When the reaction O-AlMe2* + AcOH → O-AlMe(OAc)* + CH4 (co-reactant's ligand exchange; following O-H* + AlMe3 → O-AlMe2* + CH4; the grafted Al is bonded to one O and one OH of the surface) on SiO2(101) (α-cristobalite, 4.9 single silanols/nm²) (1.63 nm² cell) is calculated with transition-state theory on HSE06-D3(BJ)//r²SCAN+rVV10 with a ωB97M-V cluster correction (remark: r2SCAN+rVV10 missed its lab check on barriers), the log10 of the rate constant of crossing the barrier in s⁻¹ (from the adsorbed state, 100 °C) is 8.1, the log10 of the rate constant of crossing the barrier in s⁻¹ (from the adsorbed state, 200 °C) is 9.2, the log10 of the rate constant of crossing the barrier in s⁻¹ (from the adsorbed state, 300 °C) is 10.0 and the log10 of the rate constant of crossing the barrier in s⁻¹ (from the adsorbed state, 400 °C) is 10.5.